Formula, Space group, Case, Method, Remark, Result
a-InGaO (In:Ga = 1:1), -, "In atom (neighbours O at 2.10, 2.12, 2.13, 2.19, 2.22 and 2.45 Å; nearest metal Ga at 3.02 Å), defect-free, quenched sample 5", LAK ΔSCF on r²SCAN geometries, not checked against measurements; a learned potential made the glass, core-level In 3d binding-energy shift (relative to its element's mean in the defect-free film) -0.02 eV
α-cristobalite SiO2(101) at a hydroxyl coverage of 4.9 nm⁻² (one OH per silanol Si), -, "reaction O-WCl5* + NH3 → O-WCl4(NH2)* + HCl (co-reactant's ligand exchange; following O-H* + WCl6 → O-WCl5* + HCl; the grafted W is bonded to one O of the surface), 1.63 nm² cell", r²SCAN+rVV10, not checked against measurements, "adsorption energy before reaction (negative if bound) -0.70 eV; reaction energy (from the separated reactants to the separated products) -0.10 eV; reaction energy (from the separated reactants to the adsorbed products, before desorption) -0.37 eV; desorption energy of the gaseous product 0.27 eV"
surface step SiH4* → SiH3* + H* on the Si-terminated (011) facet of MnP-structured RhSi (axis convention b < a < c) at 15.2 Si/nm² precoverage, -, 1.58 nm² cell, harmonic transition-state theory on optB88-vdW//rev-vdW-DF2, the same calculation in rev-vdW-DF2 missed its lab check on clean surfaces' barriers, "log10 of the forward rate constant in s⁻¹ (200 °C) 3.3; log10 of the forward rate constant in s⁻¹ (300 °C) 4.6; log10 of the forward rate constant in s⁻¹ (400 °C) 5.5; log10 of the backward rate constant in s⁻¹ (300 °C, per site at unit coverages) -1.6; log10 of the reaction probability per collision from the gas (300 °C) -6.3"
amorphous ZrSiO4, -, "reaction Si-O + NH3 → Si-NH2 + H-O of one molecule with one Si-O bond, at one 1.67 Å bond picked for a low transition state, with the attacked Si bonded to 4 O, and the leaving O to 1 Si and 2 Zr at angles of 98° and 105° to the bond, at the transition state", r²SCAN+rVV10, a learned potential made the glass; other bonds change too; a higher saddle may lie on the way, imaginary wavenumber with the rest of the glass held still 463 cm-1; distance from the attacked Si to the leaving O 2.90 Å; distance from the attacked Si to the molecule's N 1.77 Å; distance from the molecule's N to the transferred H 1.35 Å; distance from the leaving O to the transferred H 1.15 Å
fluorinated monoclinic HfO2(001) surface with 7.6 bridging F atoms per nm², -, "surface Hf atom (bonded to 4 O and 2 F, and to N of the adsorbate; 1.1 Å below the adsorbate-free surface's top heavy atom) beside intact adsorbed N2, coverage 0.95 per nm²", r²SCAN ΔSCF on r²SCAN+rVV10 geometries, "its lab check passed, but had no case like this; one of several forms of this termination; the surface is metastable, as it has a lower form; less sure for a transition metal in a compound", core-level Hf 4f7/2 binding-energy shift (relative to the substrate's own line) 0.22 eV; initial-state part of the Hf 4f7/2 shift (relative to the substrate's own line) -0.11 eV; final-state (screening) part of the Hf 4f7/2 shift (relative to the substrate's own line) 0.33 eV
corundum (Al2O3), -, "Li_{Al} defect, charge -1, spin 1/2, about C1 symmetry, nucleus: Al with 6 O at 1.86 to 1.95 Å, 1.92 Å from the atom with the most spin", HSE, -, quadrupole coupling eQVzz/h of ²⁷Al 4.79 MHz; field-gradient asymmetry η 0.81; net spin on the atom (in its Voronoi cell) -0.005 electrons; net s spin on the atom (in its PAW sphere) -0.002 electrons; net p spin on the atom (in its PAW sphere) -0.004 electrons; net d spin on the atom (in its PAW sphere) -0.001 electrons
a-Ga2O3, -, "O atom (bonded to 3 Ga; 2.44 Å from the defect) at interstitial H (charge -1; as H on metal; nearest metals Ga at 1.6 Å, Ga at 1.9 Å, Ga at 2.9 Å, Ga at 3.0 Å and Ga at 3.4 Å)", r²SCAN, "not checked against measurements; a learned potential made the glass; usually not the lowest form at this charge; includes a lasting rearrangement of the glass; without the cell's charged background, about 0.2 eV higher per unit of positive charge; with the core hole its sign may differ", initial-state O 1s binding-energy shift (relative to its element's mean in the defect-free film) -0.49 eV; initial-state O 1s binding-energy shift (relative to the same atom without the defect) -0.43 eV
H interstitial in an amorphous Sn-Zn mixed oxide (Sn:Zn = 1:1 by moles of metal), -, "Fermi level at the conduction band minimum, against ½H2", HSE, "a learned potential made the glass; the activation energy is too high, to judge by measurements on In-Ga-Zn oxides", standard deviation over samples of the lowest formation energy plus long-range migration barrier (charge +1) 0.08 eV
otherwise H-saturated Si(110) surface, -, "band of the Si-H stretch of SiH bonded to Ge and two Si (one mode per cell) at the reacting site before the step Br* + H* → HBr(g) (at two bonded surface atoms (Ge-Br and Ge-H)), 1.3 nm² cell", rev-vdW-DF2, not checked against measurements, "infrared intensity (per cell, field normal to the surface) 5.2 km/mol"
wurtzite ZnO, P6_3mc, "Ni_{i} defect, charge +2, 2 unpaired electrons, no free-carrier scattering, averaged over directions", HSE06 (partly with r²SCAN force constants) + T-matrix and Boltzmann transport, the same calculation in r2SCAN missed its lab check on dopants that give free carriers; the defect's scattering is probably a little low; leaves out scattering by the defect's spin or reorientation, threshold defect concentration (lowering the lattice thermal conductivity at 300 K by 10%) 1.3e+19 cm⁻³; threshold defect concentration (lowering the lattice thermal conductivity at 300 K by 50%) 2e+20 cm⁻³
"InSb:Sn (F-43m, N_Sn = 4.5×10²⁰ cm⁻³, 3.12% of Sb sites)", -, "periodic array of neutral dopants, at the undoped r2SCAN+rVV10 lattice, no spin-orbit coupling", LAK on r²SCAN geometries, not checked against measurements, "dopant scattering potential for holes (rms matrix element times cell volume, between states 0.48 Å⁻¹ apart and 0.25 eV from the band edge) 92 eV Å³"
near-interface N dangling bond back-bonded to two Ga and one Al for Si3N4 on polar Al0.25Ga0.75N faces, -, "0.8 Å into the Al0.25Ga0.75N from interface 2, the N face, (000-1), of Al0.25Ga0.75N against Si3N4, total charge 0, reaction: N• + H2 → N-H + H", r²SCAN, one path at one site in one model; not checked against measurements, reaction energy from separated reactants to separated products -0.14 eV
gas-phase dissociation V(NHMe)4⁻ → V(NHMe)3 + NHMe⁻, -, -, ωB97M-V//ωB97X-D3(BJ), not checked against measurements, dissociation energy at 0 K 3.27 eV
HfSiO4, I4_1/amd, "H_{i}–Y_{Hf} complex, charge -1, spin 1/2, about C1 symmetry, nucleus: O with 1 Si at 1.62 Å, 1 Hf at 2.14 Å and 1 Y at 2.25 Å, 1.99 Å from the atom with the most spin", DD-PBE0 on HSE06 geometries, this charge is never the stable one, isotropic ¹⁷O hyperfine coupling a -56.9 MHz; axial ¹⁷O hyperfine coupling b (A∥ = a + 2b) -12.4 MHz; quadrupole coupling eQVzz/h of ¹⁷O -2.88 MHz; net spin on the atom (in its Voronoi cell) 0.070 electrons
bare Ru(0001), -, "band of the C-C stretch of CH bonded to two C and Ru (mixed with the bend of CH bonded to two C and Ru; the highest in wavenumber of 3 such; 2 modes per cell) at the reacting site before the step C5H5* → C5H4* + H* (earlier: Cp is adsorbed alone), 1.0 nm² cell", rev-vdW-DF2, such values missed their lab check in r2SCAN+rVV10, harmonic wavenumber (intensity-weighted mean) 1273 cm-1
amorphous In-Zn oxide (In:Zn = 1:2), -, "O atom (bonded to 4 In; 3.01 Å from the defect) at an O vacancy holding two H (charge 0; as two H on metals; the missing O was bonded to 2 In and 2 Zn; nearest metals Zn at 1.9 Å, In at 2.4 Å, Zn at 2.6 Å, In at 2.8 Å and Zn at 3.0 Å)", r²SCAN, "such values missed their lab check; a learned potential made the glass; the sign means little, as η is near 1", quadrupole coupling C_Q of ¹⁷O 2.06 MHz; field-gradient asymmetry η 0.98
zinc-blende CdTe, F-43m, "Zr_{Cd} defect, net spin 0 μB at charge +2 and 1 μB at charge +1", r²SCAN + one-dimensional multiphonon theory with HSE06 coupling, "other routes probably dominate; such values missed their lab check badly, and real capture can be far faster", direct multiphonon capture cross-section at 300 K (electron capture at charge +2) 1.2e-21 cm²
the aqueous cleavage of the Si-Br bond of Si(SiH3)3-Br (a cluster model of silicon after a halogen's etch) by HF2⁻, -, "1 further explicit water, etchant at 1 mol/L, associative path", B3LYP-D4/C-PCM, "this method missed its lab check; rough, as its top isn't a saddle; with so few waters the barrier may be far off", Gibbs energy rise at 25 °C (between the two points that set ωB97M-V's barrier) 35.3 kJ/mol
a-GaZnO (Ga:Zn = 1:1), -, "O atom (bonded to 2 Ga and 2 Zn; 2.84 Å from the defect) at an O vacancy holding two H (charge 0; as two H on metals; the missing O was bonded to 1 Ga and 2 Zn; nearest metals Ga at 1.8 Å, Zn at 2.0 Å, Zn at 2.1 Å, Zn at 2.8 Å and Zn at 3.7 Å)", r²SCAN, such values missed their lab check; a learned potential made the glass, quadrupole coupling C_Q of ¹⁷O 3.02 MHz; field-gradient asymmetry η 0.57
"bare Ge(100), with buckled dimers (p(2×2))", -, "band of the Ge-Cl stretch of Cl bonded to Ge (one mode per cell) at the reacting site before the step MoO2Cl* → MoO2* + Cl* (earlier: MoO2Cl2 dissociates at its bond to Cl), 1.3 nm² cell", GGA-PBEsol, -, mean length of the stretching bonds 2.196 Å
reaction MoO2(acac)2* → MoO2(acac)* + acac* on Mo(321) precovered with 5.4 CH3 per nm², -, "1.67 nm² cell, acac: acetylacetonate", harmonic transition-state theory on r²SCAN+rVV10//rev-vdW-DF2, "the same calculation in rev-vdW-DF2 missed its lab check on clean surfaces' barriers; the barrier may be far too high, as the path may not begin at the reactant's lowest pose; the layer rearranges into a higher form than its reference, and a lower one may exist; the search may have missed a lower arrangement of the layer; DFT didn't follow the whole path; may be too fast, as any rise to the separated fragments isn't counted", "log10 of the reaction probability per collision from the gas (300 °C, if the layer doesn't block it) 0.0"
a-GaZnO (Ga:Zn = 1:5), -, "Zn atom (neighbours O at 1.89, 1.92 and 1.97 Å; nearest metal Zn at 2.82 Å; 2.06 Å from the defect) at an O vacancy (charge +2; the missing O was bonded to 4 Zn; nearest metals Zn at 2.1 Å, Zn at 2.4 Å, Zn at 2.6 Å, Zn at 3.0 Å and Ga at 3.2 Å)", LAK on r²SCAN geometries, such values missed their lab check; a learned potential made the glass; includes a lasting rearrangement of the glass, quadrupole coupling C_Q of ⁶⁷Zn 51.8 MHz; field-gradient asymmetry η 0.21
cubic ZnS, -, Bi_{Zn} defect, DD-RSH-CAM, a further charge may be stable, highest stable charge 1 e; lowest stable charge -1 e
solid Ta(C5Me5)2H3, -, "molecular crystal, space group P21/c, 8 formula units per primitive cell", r²SCAN-D4//rev-vdW-DF2, the same calculation in rev-vdW-DF2 missed its lab check on differences between like compounds, static sublimation energy (no vibrations) 103.7 kJ/mol; sublimation enthalpy at 298 K (estimated as the static energy minus 2RT) 98.7 kJ/mol; D4 dispersion part of the static sublimation energy 73.4 kJ/mol